Computed values

thermal ALD of TiSi2 on Si-terminated C49-TiSi2(021) (axes a < c < b) from TiI4, then SiH4, doses: 10 Pa for 2 s then 100 Pa for 10 s, with 5 s purges by a mean-field microkinetic model on rev-vdW-DF2 (worse than guessing on published processes) (remark: this model missed its lab check; some by-products' volatility is assumed; self-limited growth) -> net growth per cycle of silicon at a deposition temperature of 300 °C 2.5 atoms/nm², net growth per cycle of titanium at a deposition temperature of 300 °C 1.2 atoms/nm², net growth per cycle of silicon at a deposition temperature of 400 °C 3.6 atoms/nm², net growth per cycle of titanium at a deposition temperature of 400 °C 1.8 atoms/nm²
thermally activated (plasma-free) ALD of TaSi2 on TaSi2(10-12) with Si termination, exposures in the order TaI5, SiCl4, H2, doses: 10 Pa for 2 s then 100 Pa for 10 s then 100 Pa for 10 s, with 5 s purges by a mean-field microkinetic model on RPBE//rev-vdW-DF2 (worse than guessing on published processes) (remark: this model missed its lab check; growth from the precursor alone may be false; etching; that may be false, as this functional puts deposition too far uphill; the amount may depend on the film's assumed reach) -> net growth per cycle of silicon at a deposition temperature of 400 °C -5.8 atoms/nm², net growth per cycle of tantalum at a deposition temperature of 400 °C -2.9 atoms/nm²
thermal-mode ALD of WSi2, step 1 W(C6H6)2, step 2 SiH3CH3, on the Si-terminated tetragonal WSi2(112) growth surface, doses: 10 Pa for 2 s then 100 Pa for 10 s, with 5 s purges by a mean-field microkinetic model on RPBE//rev-vdW-DF2 (worse than guessing on published processes) (remark: this model missed its lab check; the model has no sink for the precursor's carbon, so any that stays limits growth; saturation is unsure, as dense layers rebuild the surface; no growth of WSi2, with solid C favoured; that may be false, as this functional puts deposition too far uphill) -> net growth per cycle of silicon at a deposition temperature of 300 °C 0.00 atoms/nm², net growth per cycle of tungsten at a deposition temperature of 300 °C 0.00 atoms/nm²